DFT results

Compound & Case & Method & Remark & Result \\
\hline
homogeneous gas reaction WOCl4 + H2O → W(OH)2Cl4 (addition route) & - & PBE0-D3(BJ)//ωB97X-D3(BJ) & not checked against measurements & enthalpy of activation at 298 K (singlet pathway, from separated reactants) 79.6 kJ mol⁻¹ \\
gas-phase reaction cyclo[C(CH2CH3)(SiH3)CHCHCHCH] → cyclo[CH(CH2CH3)CHCHCHCH] + SiH2 & - & ωB97M(2)//PBE0-D3(BJ) & the same calculation in ωB97M-V missed its lab check on main-group barriers & activation enthalpy at 298 K (one step) 290.0 kJ mol⁻¹ \\
the gas-phase reaction Si2H6 + HF → SiH3F + SiH4 & - & ωB97M(2)//PBE0-D3(BJ) & not checked against measurements; the barrier from the reactants' complex may be much higher & one-step activation enthalpy at 298 K relative to the separated reactants 148.8 kJ mol⁻¹ \\
gas-phase reaction Co(tmeda)Cl2 → Co(CH3N(CH2)CH2CH2N(CH3)CH3)Cl + HCl & tmeda: tetramethylethylenediamine & ωB97M-V & this method missed its lab check on main-group barriers; the saddle lies below the separated products; a bond opens before this saddle, over an unknown barrier & activation enthalpy at 298 K (one step) 236.0 kJ mol⁻¹; single-step activation entropy at 298 K and 1 bar -1 J/(mol K) \\
the gas-phase reaction Ba(OEt)2 → Ba(OH)(OEt) + C2H4 & - & r²SCAN-D4//PBE0-D3(BJ) & not checked against measurements & enthalpy of activation at 298 K (one step) 244.0 kJ mol⁻¹ \\
the gas-phase reaction CH3N(CH3)CHO → HN(CH3)2 + CO & - & rev-vdW-DF2//PBE0-D3(BJ) & the same calculation in ωB97M-V missed its lab check on main-group barriers & activation enthalpy at 298 K (one step) 309.0 kJ mol⁻¹ \\
the gas-phase reaction SiCl(CH3)3 + Si(OH)(OSiH3)3 → Si(OH)(CH3)3 + SiCl(OSiH3)3 & second reactant: a molecular model of a lone silanol; surface modeled: silica & ωB97M-V//ωB97X-D3(BJ) & not checked against measurements; a lower saddle may exist & enthalpy of activation at 298 K (singlet pathway, from separated reactants) 89.7 kJ mol⁻¹ \\
the gas-phase reaction Al(vinyl)3 → AlH(vinyl)2 + C2H2 & - & PBE0-D3(BJ) & not checked against measurements; the saddle lies below the separated products & enthalpy of activation at 298 K (one step) 197.1 kJ mol⁻¹; single-step entropy of activation, ΔS‡, at 298 K and 1 bar 7 J/(mol K) \\